Simulation summary

Crystal; Space group; Case; Theory; Remark; Result
aqueous-phase scission of the germanium–silicon bond in Ge(SiH3)F2-SiH3 (a molecular model for SiGe) by the HF2⁻ ion; -; 3 extra explicit H2O, [etchant] = 1 M, associative pathway; ωB97M-V/SMD//B3LYP-D4; this method missed its lab check; "electronic energy of the reactant complex relative to the separated reactants -50.2 kJ/mol; electronic energy of the first transition state relative to the separated reactants (Ge-O forms and 2 H transfers) 9.7 kJ/mol; electronic energy of the first intermediate relative to the separated reactants (adduct) -26.5 kJ/mol; electronic energy of the second transition state relative to the separated reactants (Ge-F forms, Ge-O breaks and H transfer) -4.1 kJ/mol; electronic energy of the second intermediate relative to the separated reactants (adduct) -56.8 kJ/mol; electronic energy of the third transition state relative to the separated reactants (Ge-F forms and H transfer) 17.0 kJ/mol"
baddeleyite-type HfO2; -; O_i-O_i pair, charge +1, spin 1/2, about C1 symmetry, nucleus: Hf with 8 O at 2.04 to 2.82 Å, 2.82 Å from the atom with the most spin; r2SCAN on HSE06 geometries; the isotropic part lacks core polarization; "isotropic ¹⁷⁷Hf hyperfine coupling a 6.09 MHz; axial ¹⁷⁷Hf hyperfine coupling b (A∥ = a + 2b) 2.27 MHz"
amorphous SiO2 with 4.1 OH per 100 Å² of surface; -; "tetrakis(ethylmethylamido)hafnium adsorbed on a full inhibitor layer of acetic acid (bound by AcOH + OH* → C2H3O2* + H2O; 3.4 per nm²), 1.45 nm² supercell"; HSE06-D3(BJ)//r2SCAN+rVV10; "not checked against measurements; one patch of a glass that a learned potential made; the slab has a lower form"; molecular adsorption energy (negative if bound) -0.97 eV
Al(EtCp)Cl2 adsorbed on Al/Ir-terminated IrAl(110); -; -; rev-vdW-DF2; -; "shortest bond from adsorbate Al to surface Ir 2.45 Å; shortest bond from adsorbate Al to surface Al 2.67 Å; shortest bond from adsorbate C to surface Ir 2.21 Å; shortest bond from adsorbate C to surface Al 2.29 Å; shortest bond from adsorbate Cl to surface Ir 2.57 Å; longest C-C bond length within the adsorbate 1.53 Å"
an O vacancy holding one H in amorphous In-Ga-Zn oxide (In:Ga:Zn = 1:3:2); -; mean over sites; HSE06; "a learned potential made the glass; not checked against measurements"; "lowest single-hop barrier (charge +1, from H on metal to a hydroxyl) 1.27 eV; lowest single-hop barrier (charge +1, H moves among the metals) 1.72 eV"
bare Pt(111); -; full inhibitor layer of aniline (bound by aniline → aniline*), 1.67 nm² cell, 1.8 molecules per nm²; r2SCAN+rVV10; -; "mean length of the C-Pt bonds to the surface 2.18 Å; mean Bader charge of a molecule's largest adsorbed fragment 0.14 e; change in the cell's dipole moment from the uninhibited surface (positive if its positive end points outward) 2.00 e Å"
4H-SiC; P63mc; Al on Si's site next to a vacancy of C, 4H polytype, charge 0, spin 1/2, on the hexagonal site of C and the quasi-cubic site of Si, about Cs symmetry, nucleus: Si with 4 C at 1.88 Å, 3.01 Å from the atom with the most spin; PBEsol on HSE06 geometries; the isotropic part lacks core polarization; "isotropic ²⁹Si hyperfine coupling a -25.3 MHz; axial ²⁹Si hyperfine coupling b (A∥ = a + 2b) -2.38 MHz"
a parallel bilayer of WSi2N4 sliding from AbBcBbA BcCaCcB to AbBcBbA CaAbAaC stacking; -; sites lettered from the bottom, anions in capitals; optB86b-vdW; "not checked against measurements; sensitive to the choice of valence shells"; "energy of a shear domain wall (Frenkel-Kontorova model) 1.579 eV/nm; energy of a tensile domain wall (Frenkel-Kontorova model) 2.633 eV/nm; width of a tensile domain wall (Frenkel-Kontorova model) 12.35 nm"
parallel bilayer of GaSe-type AlTe on InSe in AbbA CaaC stacking; -; stacking order: bottom → top, anions: uppercase, in-plane lattices: strained to match; r2SCAN+rVV10; not checked against measurements; "energy relative to AbbA BccB stacking 2.12 meV per unit cell; interlayer spacing between the facing atomic planes 3.357 Å; electrostatic potential step (vacuum above minus below) 117.9 mV; interlayer shear mode of rigid layers 12.5 cm-1; interlayer breathing mode of rigid layers 23.0 cm-1; electron transfer from the lower layer to the upper -3.17 ×10¹² cm⁻²"
aluminum-doped R3m InGaZnO4 with a dopant concentration of 1.4×10²¹ cm⁻³ (11.1% of the zinc sites); -; crystal with separate Ga and Zn layers, neutral dopants in a periodic supercell, undoped r2SCAN lattice parameters, without SOC; HSE06 on r2SCAN geometries; this method missed its lab check; "calculated change in the band gap (undoped host with as many electrons in jellium) -0.130 eV; rise of the absorption edge (undoped host with as many electrons in jellium) 1.257 eV; optical effective mass (undoped host with as many electrons in jellium) 0.443 m_e; unscreened plasma energy (undoped host with as many electrons in jellium) 2.06 eV"
gaseous Ti(NH2)(NMe2)2; -; name: amidobis(dimethylamido)titanium; ωB97M-V//ωB97X-D3(BJ); not checked against measurements; "vertical ionization energy 6.12 eV; adiabatic ionization energy 5.94 eV"
elementary step CH3N* → CH2N* + H* on the Si-terminated (011) surface of PtSi (axes b < a < c); -; -; optB88-vdW//rev-vdW-DF2; "the same calculation in rev-vdW-DF2 missed its lab check; the surface itself rearranges"; activation barrier from the adsorbed reactant 0.63 eV
SiO2 on Si(001) under 1.5% biaxial tension; -; "Si atom (bonded to 1 H at 1.47 Å, 2 O at 1.62 to 1.75 Å and 1 Si at 2.32 Å; bonded to the added H; 0.2 Å into the Si from the interface) at interstitial H (charge +1; 0.4 Å into the amorphous SiO2 from the interface) in a stack"; r2SCAN ΔSCF on HSE06 geometries; "atoms' shifts narrowly missed their lab check; one small model of the interface; includes a wider rearrangement of the stack; the frozen core made Si's shifts 12% too large in test molecules"; core-level Si 2p binding-energy shift (relative to the same atom without the defect) 0.56 eV
TaN; P-6m2; He at a vacancy trap on the N sublattice, He next to 2 N and 4 Ta, including the vacancy's formation, He taken from He gas, removed N referred to the pure element; r²SCAN; not checked against measurements; "solution energy (without zero-point energy) 8.75 eV; solution energy (with zero-point energy) 8.84 eV"
the reaction Ru(cyclo[CH2CHCHCHCHCH])(C6H6)* → Ru(C6H6)* + cyclo[CH2CHCHCHCHCH]* on Ru(10-15); -; -; harmonic transition-state theory on optB88-vdW//rev-vdW-DF2; the same calculation in rev-vdW-DF2 missed its lab check on barriers; "log10 of the forward rate constant in s⁻¹ (200 °C) 8.7; log10 of the forward rate constant in s⁻¹ (300 °C) 9.5; log10 of the forward rate constant in s⁻¹ (400 °C) 10.1; log10 of the backward rate constant in s⁻¹ (300 °C, per site at unit coverages) 4.1"
non-crystalline GeSe2; -; reaction Se-Se + HF → Se-F + H-Se of one molecule with one Se-Se bond, at one 2.36 Å bond picked as typical, with the attacked Se bonded to 1 Se and 1 Ge, and the leaving Se to 1 Ge and 1 Se at an angle of 98° to the bond; PBE0-D3(BJ) on r2SCAN+rVV10 geometries; "not checked against measurements; a learned potential made the glass"; energy of the molecule beside the bond before it reacts (relative to the free gas and the empty glass) -0.30 eV
Ga8Ir3Lu3; Immm; r2SCAN-relaxed structure, a < b < c; r2SCAN + spin-orbit coupling + Boltzmann transport with a constant mean free path; "the same calculation in r2SCAN missed its lab check; the mean Hall coefficient's sign depends on the scattering that is assumed; so anisotropic that a polycrystal's value can lie far from the mean"; "apparent carrier density from the size of the mean Hall coefficient at 295 K 7.24 ×10²² cm⁻³; Hall mobility at 295 K per nm of mean free path 0.364 cm²/(V s)"
amorphous InGaZnO4 of low density (5.24 g/cm³); -; "O atom (bonded to 2 Ga and 1 Zn; 3.12 Å from the defect) at an O vacancy holding two H (charge +2; as one H on metal and a hydroxyl; the missing O was bonded to 2 In and 1 Ga; nearest metals Ga at 1.8 Å, In at 2.3 Å, In at 2.4 Å, Ga at 3.2 Å and In at 3.4 Å)"; r²SCAN; "such values missed their lab check; a learned potential made the glass"; "quadrupole coupling C_Q of ¹⁷O -4.74 MHz; field-gradient asymmetry η 0.88"
gas-phase electron-impact dissociative ionization e + XeF2 → XeF⁺ + F + 2e; -; -; B2GP-PLYP-D3(BJ)//ωB97X-D3(BJ); not checked against measurements; thermochemical threshold energy at 0 K 12.78 eV
Si adatom on Rh(100); -; silicon in the energetically favored site, area density 1.7 nm⁻²; rev-vdW-DF2; -; "vibrational frequency of Si in the fixed host (lowest of three modes) 275 cm⁻¹; vibrational frequency of Si in the fixed host (middle of three modes) 277 cm⁻¹; vibrational frequency of Si in the fixed host (highest of three modes) 281 cm⁻¹"
elementary step SiI2N(C(CH3)(NCH(CH3)2))(CH(CH3)2)* → SiIN(C(CH3)(NCH(CH3)2))(CH(CH3)2)* + I* over NiSi2(111) with Si termination; -; -; optB88-vdW//rev-vdW-DF2; the same calculation in rev-vdW-DF2 missed its lab check; activation barrier from the adsorbed reactant 0.34 eV
a free-standing (001) film of 3 cation layers cut from polar orthorhombic (Pca21) ZrO2; -; polar axis c, bare, faces named by its polarization as cut; PBEsol on r2SCAN+rVV10 geometries; not checked against measurements; energy of the crystal that it was cut from relative to the bulk monoclinic (P21/c) phase 52.3 meV per cation
gaseous InMe2Et; -; name: ethyldimethylindium; ωB97X-D3(BJ); -; "Hirshfeld charge on the In atom 0.59 e; Hirshfeld charge on each methyl ligand -0.20 e; Hirshfeld charge on the ethyl ligand -0.19 e"
SiGe (space group F-43m) doped with 2.2×10²⁰ cm⁻³ Ga occupying 0.926% of the Si sublattice; -; ordered alloy, neutral dopants in a periodic supercell, undoped r2SCAN lattice parameters; r²SCAN; not checked against measurements; change from spin-orbit coupling in the Fermi level's depth in the band (undoped host with as many holes in rigid bands) 0.051 eV